Calculated properties

At the r2SCAN meta-GGA level, CaO3Te in No. 14 shows an average atomic basin volume of calcium from Bader analysis of 12.1 Å³, an average atomic basin volume of tellurium from Bader analysis of 23.7 Å³ and an average atomic basin volume of oxygen from Bader analysis of 16.6 Å³.

According to r2SCAN meta-GGA, Sc2SnO2 in I4/mmm has a density of states at the Fermi level with spin-orbit coupling of 0.18 per eV per atom.

According to r2SCAN+rVV10, AgNb2Se4 in No. 156 has an absorption cross section per particle volume (C_abs/V) for a small sphere immersed in water, 400 to 700 nm of 8.4 μm²/μm³ and an absorption cross section per particle volume (C_abs/V) for a small sphere immersed in water, 700 to 1350 nm of 2.9 μm²/μm³.

According to r2SCAN meta-GGA, AgAu8Ga2 in No. 12 has a Vzz(Ag) of -3.56 ×10²¹ V/m², a η of the EFG at Ag of 0.31, a Vzz(Ga) of -5.74 ×10²¹ V/m², a η of the EFG at Ga of 0.77, a Ga quadrupolar coupling magnitude of 23.7 MHz and a highest-frequency Ga NQR line of 13.0 MHz.

According to r2SCAN meta-GGA, O24Ti7Zr5 in No. 7 has an elastic stiffness constant C44 of 93.7 GPa, an elastic stiffness constant C55 of 34.4 GPa, an elastic stiffness constant C66 of 65.4 GPa, an elastic stiffness constant C15 of -3.9 GPa, an elastic stiffness constant C25 of -1.0 GPa and an elastic stiffness constant C35 of 4.7 GPa.

At the r2SCAN shifted to the HSE06 gap level, F8SnY2 in No. 12 shows an index of refraction at 589 nm for light polarized 27° from the c-axis of 1.69, a real part of the refractive index at 589 nm with the electric field 15° off the a axis of 1.71 and a refractive index at 589 nm for light polarized along b of 1.72.

At the r2SCAN meta-GGA level, Pd5Te in No. 12 shows a Pd 4d partial density of states at the Fermi level per eV per Pd atom of 0.59, a Te 5s partial density of states at the Fermi level per eV per Te atom of 0.082 and a Te 5p partial density of states at the Fermi level per eV per Te atom of 0.53.

At the r2SCAN+rVV10 level, BaSmAuTe3 in Cmcm shows a volume per atom of 32.2 A^3/atom.

At the r2SCAN meta-GGA level, AmAsO4 in No. 88 shows a shortest As–O distance of 1.70 angstrom and a shortest Am–O distance of 2.45 angstrom.

According to r2SCAN meta-GGA, H7K2Ta in No. 15 has an E_f of -0.32 eV/atom.

According to r2SCAN+U, CsNpCl6 in R-3m has an energy above the ground-state hull of 17 meV atom⁻¹ and a ρ_calc of 3.60 g cm⁻³.

At the r2SCAN meta-GGA level, 99Ru Mössbauer spectroscopy of Na2O6OsRu in No. 14 shows a ruthenium isomer shift referenced to metallic ruthenium of -0.11 mm/s, a signed quadrupole coupling constant (QCC) of Ru of 0.06 mm/s, a Vzz(Ru) of 0.71 ×10²¹ V/m² and a η of the EFG at Ru of 0.82.

At the r2SCAN meta-GGA level, AgIrSc2 in No. 225 shows a volume per atom of 18.0 A^3/atom.

According to r2SCAN meta-GGA, Ni4Sc2Si4Zr in No. 71 has an average atomic basin volume of scandium from Bader analysis of 10.0 Å³, an average atomic basin volume of zirconium from Bader analysis of 14.2 Å³, an average atomic basin volume of nickel from Bader analysis of 13.5 Å³ and an average atomic basin volume of silicon from Bader analysis of 16.5 Å³.

At the r2SCAN meta-GGA level, Ga2Ge2Sr3 in No. 71 shows a Sr 4d partial density of states at the Fermi level per eV per Sr atom of 0.33, a Ga 4s partial density of states at the Fermi level per eV per Ga atom of 0.039, a Ga 4p partial density of states at the Fermi level per eV per Ga atom of 0.19, a Ge 4s partial density of states at the Fermi level per eV per Ge atom of 0.002 and a Ge 4p partial density of states at the Fermi level per eV per Ge atom of 0.14.

At the r2SCAN+rVV10 level, C8H14Cl2N10 in No. 2 shows a number of electrons in occupied 2p states per C atom of 2.4, an occupied C 2p band center relative to the valence band maximum of -5.77 eV, a number of electrons in occupied 1s states per H atom of 0.5, an occupied H 1s band center relative to the valence band maximum of -7.36 eV, a number of electrons in occupied 2p states per N atom of 3.6 and an occupied N 2p band center relative to the valence band maximum of -5.99 eV.